r²SCAN run on TiC (space group Fm-3m), Bi migration by the vacancy mechanism, on Ti's site, paired with a vacancy of Ti (remark: not checked against measurements) finished: impurity–vacancy binding energy (positive if attractive) = 3.20 eV
PBEsol on r2SCAN geometries run on Pd₂Si (palladium silicide) (space group P-62m), vacancy-mediated Ag diffusion, on Pd's site, paired with a vacancy of Pd (remark: not checked against measurements) finished: impurity–vacancy binding energy (positive if attractive) = 0.06 eV